## MoN3Nb3 (Immm, #71)
SevenNet-l3i5 (machine-learned potential) results
heat of formation: -0.8 eV/atom

## Ag2TaNbO6 (R3)
HSE results
heat of formation: -2.0 eV/atom

## Ag2GeHgO4 (Ama2, #40)
MACE-MPA-0 (machine-learned potential) results
heat of formation: -0.8 eV/atom

## CaRuNi3O8 (R-3m)
r²SCAN results
heat of formation: -1.4 eV/atom

## Cd2Ga2O5 (R3m, #160)
HSE results
heat of formation: -1.4 eV/atom

## GeNiPdSr (P-6m2, #187)
BEEF-vdW results
remark: doubtful: it includes the strain energy of another functional's geometry
heat of formation: -0.5 eV/atom

## Rh3Cu2 (R-3m)
r2SCAN+SOC results
heat of formation: 0.0 eV/atom

## MoSn4S10 (P-3m1)
rMS-RPBEl results
remark: doubtful: it includes the strain energy of another functional's geometry
heat of formation: -0.3 eV/atom

## CoGe2NiSi2Zr4 (Cm, #8)
BEEF-vdW results
remark: doubtful: it includes the strain energy of another functional's geometry
heat of formation: -0.8 eV/atom

## NbSn2 (Fddd, #70)
HSE results
heat of formation: -0.2 eV/atom

## GePt3Y (P4mm, #99)
GGA-PBEsol results
heat of formation: -0.9 eV/atom

## Ga2SSe (P2_1/m, #11)
rev-vdW-DF2 results
heat of formation: -0.6 eV/atom